According to B3LYP, Cu2SiSe3 in Cc (+2.25% biaxial strain in the (010) plane, other dimensions held) has a calculated VBM–CBM gap of 1.5 eV.
According to r²SCAN, MgHgZn$_2$Te$_4$ in Amm2, orthorhombic (biaxially strained by -2% in the (010) plane) has a calculated VBM–CBM gap of 0.9 eV.
According to r²SCAN, Ta3W2 in I4/mmm has a calculated VBM–CBM gap of 0.0 eV.
At the MVS level, CsAlTe$_2$ in Immm, orthorhombic (under 8 GPa pressure) shows a calculated VBM–CBM gap of 1.9 eV.
At the r²SCAN level, Cu$_2$MnSbS$_4$ in Fmm2, orthorhombic (uud state) shows a calculated VBM–CBM gap of 0.0 eV.
At the HSE06 level, BeMg2Te2Se in Cm shows a calculated VBM–CBM gap of 2.4 eV.
At the AM05 level, BaCu$_2$TiS$_4$ in I222, orthorhombic (under 1.5 GPa pressure) shows a calculated VBM–CBM gap of 0.6 eV.
According to PBEsol+DMFT, SrPd$_4$O$_8$ in R$\bar{3}$m, rhombohedral has a calculated VBM–CBM gap of 0.7 eV.
At the revM06 level, In$_2$SnTe in I$\bar{4}$2d, tetragonal shows a calculated VBM–CBM gap of 1.5 eV.
At the HSE06+D3 level, C6H8N10O10 in P-1 shows a calculated VBM–CBM gap of 3.6 eV.
At the HSE12s level, RhLi7 in Fm-3m (+1.12% shear strain between [001] and [110]) shows a calculated VBM–CBM gap of 0.0 eV.
According to MS2, Al$_3$Ga$_3$N$_5$As in P3m1, trigonal has a calculated VBM–CBM gap of 0.0 eV.
At the HSE06 level, MoPtGa in Cmmm (+2% uniaxial strain along [100], other dimensions held) (remark: doubtful: it relaxed to a cell whose proportions differ from the given one's by over 8%) shows a calculated VBM–CBM gap of 0.0 eV.
According to PBEsol, CrPd$_4$Au$_3$ in I4/mmm, tetragonal has a calculated VBM–CBM gap of 0.0 eV.
According to RS-DDH+SOC, CsGeBiI$_6$ in P312, trigonal has a calculated VBM–CBM gap of 2.8 eV.
According to B1WC, In$_4$Bi$_2$Se$_9$ in P$\bar{1}$, triclinic has a calculated VBM–CBM gap of 1.3 eV.
At the r²SCAN level, Fr3HCl2 in P-3m1 shows a calculated VBM–CBM gap of 3.1 eV.
According to HSE06, CrSCl in Pmmn, orthorhombic (biaxially strained by -1% in the (001) plane) (remark: doubtful) has a calculated VBM–CBM gap of 1.7 eV.
According to HSE06, Zn$_4$In$_2$AsPN$_8$ in Pm, monoclinic has a calculated VBM–CBM gap of 2.6 eV.
According to HSEsol, LaSH in P-6m2 has a calculated VBM–CBM gap of 2.7 eV.
At the r2SCANh level, Ru$_4$Si$_3$Ge in R3, rhombohedral ([1$\bar{1}$00] axis strained by +2.4%, remaining dimensions unchanged) shows a calculated VBM–CBM gap of 0.6 eV.
According to PBEsol0, monoclinic CaGe$_2$O$_5$ (strained +3.6% in shear between [100] and [010]) has a calculated VBM–CBM gap of 5.3 eV.
According to PBEsol, CuHg$_2$AlTe$_4$ in Pmn2$_1$, orthorhombic (-3% strain applied along the [100] axis) (remark: doubtful: the gap is so narrow that the bands may be crossed or inverted) has a calculated VBM–CBM gap of 0.1 eV.
According to HSE06, Ni$_2$SiSe$_4$ in Fd$\bar{3}$m, cubic has a calculated VBM–CBM gap of 0.0 eV.
According to HSE06, Pb$_2$FeTaO$_6$ in Pmm2, orthorhombic (remark: not the ground state) has a calculated VBM–CBM gap of 2.1 eV.
At the HSE06 level, VRuIrSi$_3$ in Pmm2, orthorhombic shows a calculated VBM–CBM gap of 0.0 eV.
At the HSE06 level, Ir3Co4 in R3m (+1% uniaxial strain along [1-100]) shows a calculated VBM–CBM gap of 0.0 eV.
At the MS-B86bl level, PdAl$_2$ in Fm$\bar{3}$m, cubic shows a calculated VBM–CBM gap of 0.0 eV.
At the BEEF-vdW level, SnTe in Pnma, orthorhombic (+0.5% strain applied along the [010] axis) shows a calculated VBM–CBM gap of 0.5 eV. When unstrained SnTe (NaCl type, Fm-3m) is measured, the band gap is 0.18 eV (300 K).
According to PBEsol, WIr$_5$ in Amm2, orthorhombic has a calculated VBM–CBM gap of 0.0 eV.
At the PBEsol level, TaZr$_2$C in Cmmm, orthorhombic shows a calculated VBM–CBM gap of 0.0 eV.
According to HSE06, Hf$_9$Co$_{11}$ in I4/m, tetragonal has a calculated VBM–CBM gap of 0.0 eV.